Crystal & System & Theory & Remark & Result \\
\hline
amorphous In-Ga-O with In:Ga = 3:1 & O atom (bonded to 3 In; 2.05 Å from the defect) at interstitial H (charge +1; as a hydroxyl; nearest metals In at 2.4 Å, In at 2.6 Å, Ga at 2.8 Å, In at 2.8 Å and In at 3.0 Å) & LAK on r²SCAN geometries & such values missed their lab check; a learned potential made the glass; includes a lasting rearrangement of the glass & ¹⁷O quadrupolar coupling constant C_Q 5.46 MHz \\
amorphous In-Zn-O with In:Zn = 5:1 & O atom (bonded to 4 In; 3.35 Å from the defect) at an O vacancy (charge 0; the missing O was bonded to 3 In; nearest metals In at 1.8 Å, In at 1.9 Å, In at 2.4 Å, Zn at 3.0 Å and In at 3.8 Å) & r²SCAN & such values missed their lab check; a learned potential made the glass; the sign means little, as η is near 1 & ¹⁷O quadrupolar coupling constant C_Q -2.68 MHz; asymmetry parameter of the nuclear quadrupole interaction 0.93 \\
amorphous Ga-Zn-O with Ga:Zn = 2:1 & O atom (bonded to 3 Ga; 3.60 Å from the defect) at interstitial H (charge +1; as a hydroxyl; nearest metals Ga at 2.4 Å, Zn at 2.5 Å, Zn at 2.6 Å, Ga at 2.7 Å and Ga at 3.0 Å) & r²SCAN & such values missed their lab check; a learned potential made the glass; includes a lasting rearrangement of the glass & ¹⁷O quadrupolar coupling constant C_Q 4.08 MHz; asymmetry parameter of the nuclear quadrupole interaction 0.23 \\
amorphous In-Ga-O with In:Ga = 1:5 & O atom (bonded to 3 Ga; 3.28 Å from the defect) at an O vacancy (charge 0; the missing O was bonded to 1 In and 2 Ga; nearest metals In at 1.8 Å, Ga at 1.8 Å, Ga at 3.0 Å, Ga at 3.1 Å and Ga at 3.5 Å) & LAK on r²SCAN geometries & such values missed their lab check; a learned potential made the glass & ¹⁷O quadrupolar coupling constant C_Q 5.13 MHz \\